Relaxed structures from a DFT study of Ga at the Σ3 (112)[1-10] symmetric tilt grain boundary in fcc Cu

They can include metastable forms and reference structures, such as a clean host or a free molecule. Learned potentials proposed many of the starting structures, and made any amorphous part.

A slab (Cu232Ga), relaxed in r2SCAN with the first 20 atoms held:
233
Lattice="5.0567 6.1932 0 -5.0567 6.1932 0 0 0 54.39" pbc="T T F"
Cu -2.526 3.67 26.237
Cu 0.003 3.67 26.237
Cu 2.531 3.67 26.237
Cu 0.003 9.863 26.237
Cu -3.79 5.796 26.675
Cu -1.262 5.796 26.675
Cu 1.267 5.796 26.675
Cu 3.795 5.796 26.675
Cu -1.262 1.969 27.656
Cu 1.267 1.969 27.656
Cu -1.262 8.162 27.656
Cu 1.267 8.162 27.656
Cu 0.003 0.103 28.703
Cu -1.262 4.193 28.675
Cu 1.267 4.193 28.675
Cu -2.526 6.297 28.703
Cu 0.003 6.297 28.703
Cu 2.531 6.297 28.703
Cu -1.262 10.386 28.675
Cu 1.267 10.386 28.675
Ga -0.009 7.904 5.727
Cu -1.278 9.93 6.414
Cu 1.251 9.932 6.413
Cu -1.278 3.756 6.455
Cu 1.252 3.755 6.455
Cu -0.014 5.806 7.024
Cu -2.552 5.783 7.075
Cu 2.525 5.785 7.071
Cu -0.014 11.97 7.092
Cu -1.263 1.643 7.757
Cu 1.235 1.643 7.758
Cu -1.336 7.822 7.815
Cu 1.308 7.821 7.819
Cu -2.544 3.706 8.54
Cu -0.014 3.705 8.542
Cu 2.517 3.707 8.539
Cu -0.013 9.901 8.566
Cu -3.799 5.799 9.256
Cu -1.272 5.784 9.265
Cu 1.247 5.784 9.266
Cu 3.774 5.799 9.256
Cu -0.011 1.663 9.989
Cu -0.012 7.85 9.982
Cu -2.552 7.857 10.006
Cu 2.53 7.857 10.006
Cu -1.273 3.73 10.723
Cu 1.253 3.73 10.722
Cu -1.279 9.925 10.729
Cu 1.257 9.926 10.728
Cu -0.01 11.986 11.445
Cu -2.538 5.796 11.453
Cu -0.01 5.795 11.458
Cu 2.519 5.796 11.452
Cu -1.267 1.665 12.188
Cu 1.249 1.666 12.189
Cu -1.272 7.86 12.178
Cu 1.253 7.859 12.178
Cu -2.535 3.73 12.917
Cu -0.009 3.73 12.913
Cu 2.517 3.731 12.916
Cu -0.009 9.923 12.916
Cu -3.801 5.793 13.641
Cu -1.272 5.794 13.646
Cu 1.256 5.794 13.646
Cu 3.785 5.793 13.641
Cu -0.007 1.662 14.38
Cu -2.535 7.857 14.368
Cu -0.007 7.857 14.371
Cu 2.521 7.857 14.367
Cu -1.268 3.727 15.106
Cu 1.256 3.727 15.106
Cu -1.272 9.921 15.104
Cu 1.259 9.92 15.104
Cu -2.535 5.79 15.833
Cu -0.006 5.79 15.836
Cu 2.523 5.791 15.833
Cu -0.006 11.983 15.833
Cu -1.272 1.661 16.561
Cu 1.261 1.661 16.561
Cu -1.27 7.854 16.559
Cu 1.26 7.854 16.559
Cu -2.533 3.724 17.298
Cu -0.005 3.724 17.301
Cu 2.523 3.724 17.298
Cu -0.004 9.917 17.296
Cu -3.797 5.787 18.023
Cu -1.269 5.786 18.023
Cu 1.262 5.785 18.023
Cu 3.79 5.786 18.023
Cu -0.003 1.657 18.744
Cu -2.53 7.851 18.748
Cu -0.003 7.851 18.745
Cu 2.525 7.851 18.748
Cu -1.266 3.721 19.498
Cu 1.262 3.72 19.498
Cu -1.266 9.914 19.495
Cu 1.262 9.914 19.495
Cu -2.531 5.782 20.211
Cu -0.002 5.782 20.208
Cu 2.527 5.782 20.211
Cu -0.002 11.975 20.212
Cu -1.264 1.655 20.929
Cu 1.263 1.655 20.929
Cu -1.264 7.848 20.929
Cu 1.263 7.848 20.929
Cu -2.529 3.716 21.703
Cu 0 3.716 21.705
Cu 2.528 3.717 21.703
Cu 0 9.909 21.702
Cu -3.792 5.773 22.392
Cu -1.263 5.774 22.391
Cu 1.264 5.774 22.391
Cu 3.793 5.773 22.392
Cu 0.001 1.651 23.104
Cu -2.527 7.845 23.103
Cu 0.001 7.845 23.105
Cu 2.53 7.845 23.104
Cu -1.263 3.71 23.932
Cu 1.266 3.711 23.932
Cu -1.263 9.904 23.931
Cu 1.266 9.904 23.93
Cu -2.526 5.763 24.555
Cu 0.002 5.763 24.556
Cu 2.531 5.762 24.555
Cu 0.003 11.955 24.556
Cu -1.26 1.648 25.266
Cu 1.268 1.648 25.266
Cu -1.261 7.841 25.266
Cu 1.269 7.841 25.266
Cu 0.004 2.363 29.819
Cu -2.524 8.556 29.82
Cu 0.004 8.556 29.819
Cu 2.532 8.556 29.82
Cu -3.788 6.604 30.742
Cu -1.26 6.604 30.742
Cu 1.268 6.604 30.742
Cu 3.797 6.604 30.742
Cu -2.523 4.52 31.043
Cu 0.005 4.52 31.044
Cu 2.534 4.52 31.042
Cu 0.005 10.713 31.043
Cu -1.259 2.549 32.006
Cu 1.269 2.55 32.006
Cu -1.259 8.742 32.006
Cu 1.269 8.742 32.006
Cu 0.004 0.493 32.82
Cu -2.524 6.686 32.82
Cu 0.004 6.686 32.82
Cu 2.533 6.686 32.82
Cu -1.261 4.623 33.36
Cu 1.268 4.623 33.36
Cu -1.261 10.816 33.36
Cu 1.268 10.816 33.36
Cu 0.003 2.585 34.194
Cu -2.525 8.778 34.194
Cu 0.003 8.778 34.194
Cu 2.531 8.778 34.194
Cu -3.79 6.707 34.951
Cu -1.262 6.707 34.95
Cu 1.267 6.707 34.95
Cu 3.795 6.707 34.951
Cu -2.527 4.646 35.604
Cu 0.001 4.646 35.604
Cu 2.529 4.646 35.604
Cu 0.001 10.839 35.603
Cu -1.264 2.591 36.38
Cu 1.265 2.591 36.38
Cu -1.264 8.784 36.38
Cu 1.265 8.784 36.38
Cu -0.001 0.523 37.117
Cu -2.529 6.716 37.117
Cu -0.001 6.716 37.117
Cu 2.528 6.716 37.117
Cu -3.794 4.655 37.816
Cu -1.266 4.655 37.816
Cu 1.262 4.655 37.816
Cu 3.791 4.655 37.816
Cu -0.002 2.594 38.566
Cu -2.53 8.787 38.566
Cu -0.002 8.787 38.566
Cu 2.527 8.787 38.566
Cu -3.795 6.722 39.299
Cu -1.267 6.722 39.298
Cu 1.262 6.722 39.298
Cu 3.79 6.722 39.298
Cu -2.532 4.66 40.016
Cu -0.004 4.66 40.016
Cu 2.524 4.66 40.015
Cu -0.004 10.853 40.016
Cu -1.269 2.599 40.751
Cu 1.26 2.599 40.751
Cu -1.269 8.792 40.751
Cu 1.259 8.792 40.751
Cu -0.006 0.533 41.483
Cu -2.534 6.726 41.483
Cu -0.006 6.726 41.483
Cu 2.523 6.726 41.483
Cu -3.798 4.664 42.213
Cu -1.27 4.664 42.212
Cu 1.258 4.664 42.212
Cu 3.787 4.664 42.212
Cu -0.006 2.602 42.94
Cu -2.534 8.795 42.94
Cu -0.006 8.795 42.94
Cu 2.522 8.795 42.94
Cu -3.8 6.73 43.67
Cu -1.272 6.73 43.67
Cu 1.257 6.731 43.67
Cu 3.785 6.73 43.67
Cu -2.537 4.662 44.407
Cu -0.009 4.662 44.407
Cu 2.52 4.662 44.407
Cu -0.009 10.855 44.407
Cu -1.274 2.605 45.126
Cu 1.255 2.606 45.126
Cu -1.274 8.799 45.126
Cu 1.255 8.799 45.126
Cu -0.01 0.505 45.839
Cu -2.538 6.699 45.839
Cu -0.01 6.699 45.839
Cu 2.519 6.699 45.839
Cu -1.274 4.647 46.638
Cu 1.254 4.647 46.638
Cu 3.783 4.647 46.638
Cu 1.254 10.841 46.639
Cu -0.009 2.604 47.293
Cu -2.538 8.797 47.293
Cu -0.009 8.797 47.293
Cu 2.519 8.797 47.293
Cu -3.802 6.771 47.923
Cu -1.273 6.771 47.923
Cu 1.255 6.771 47.923
Cu 3.783 6.771 47.923
